Within DFT (PBEsol), a film with its surfaces parallel to the (10-10) planes of AuBi (t ≈ 12 Å, outermost Bi atoms replaced with Sn) (remark: doubtful) is found to have a WF of 4.3 eV.
Within hybrid DFT (HSE06), a (001)-oriented surface of SnF3 in Fm-3m (4.3 Å thick film) is found to have an E_vac − E_CBM of 4.4 eV.
Within PBEsol+D3(BJ), a (010)-oriented surface of ordered Cd0.5Hg0.5S in Pmc2_1 (7.2 Å thick film) (remark: doubtful: it includes the strain energy of another functional's geometry) is found to have an E_surf of 0.5 J/m2.
The (110) surface of Mn3Fe3Ni4 in P4/mmm (6.9 Å film) was studied in HISS, where its total magnetic moment per atom equals 2.4 μB per atom.
Within DFT (PBEsol), Sc4RhPd3 in P4/mmm is found to have a K0 of 130 GPa.
Fe2Pt2PdMn2Ni in C2/m was studied in DFT (PBEsol), where its unit cell dimension a equals 7.522 Å, its lattice parameter b equals 7.307 Å, its cell parameter along the c axis equals 5.335 Å, its density ρ equals 12.40 g/cm³, its average nearest-neighbour interatomic distance equals 2.622 Å and its average distance between Ni and its 12 nearest neighbours equals 2.640 Å.
Within DFT (LDA), the neutral Al vacancy (next to 4 Ni) in NiAg2Al4 in I4mm (supercell size: 35 atoms, reference: pure elements) (remark: doubtful: it includes the strain energy of another functional's geometry) is found to have a formation energy of 1.6 eV.
Sn incorporated on the Al sublattice (next to 2 As and 2 Sb) in GaAl3As3Sb in Amm2 (1 out of 12) was studied in hybrid DFT (HSE06), where its calculated largest gap near EF equals 0.809 eV and its calculated E_LUMO − E_HOMO equals 0.000 eV.